First-principles data

## a-InGaZnO (In:Ga:Zn = 5:1:6), O atom (bonded to 2 In and 2 Zn; to 3 In and 1 Zn without the defect; 3.22 Å from the defect) at interstitial H (charge -1; as a hydroxyl; nearest metals Zn at 2.3 Å, Zn at 2.4 Å, Zn at 2.5 Å, In at 2.9 Å and Zn at 2.9 Å)
r2SCAN results
remark: such values missed their lab check; a learned potential made the glass; it may ionize in a larger cell; metals trap two of the electrons, and in HSE06 such forms are almost never as stable as charge +1; includes a lasting rearrangement of the glass
¹⁷O quadrupole coupling C_Q (eQV_zz/h): -2.51 MHz
quadrupole asymmetry parameter η: 0.41

## amorphous GaZnO_x (Ga/Zn = 2/1), O atom (bonded to 3 Ga at 1.83 to 1.96 Å), quenched structure 7, no defects
r2SCAN results
remark: such values missed their lab check; a learned potential made the glass
¹⁷O quadrupole coupling C_Q (eQV_zz/h): 3.95 MHz
quadrupole asymmetry parameter η: 0.21

## a-InGaZnO (In:Ga:Zn = 4:1:1), O atom (bonded to 4 In at 2.09 to 2.27 Å), quenched structure 7, no defects
r2SCAN results
remark: such values missed their lab check; a learned potential made the glass
¹⁷O quadrupole coupling C_Q (eQV_zz/h): -1.55 MHz
quadrupole asymmetry parameter η: 0.69

## amorphous InGaO_x (In/Ga = 1/1), O atom (bonded to 2 In and 1 Ga; 3.70 Å from the defect) at an O vacancy holding one H (charge +1; as H on metal; the missing O was bonded to 1 In and 2 Ga; nearest metals Ga at 1.6 Å, In at 2.1 Å, Ga at 2.1 Å, In at 3.5 Å and Ga at 3.7 Å)
r2SCAN results
remark: such values missed their lab check; a learned potential made the glass
¹⁷O quadrupole coupling C_Q (eQV_zz/h): 4.23 MHz
quadrupole asymmetry parameter η: 0.55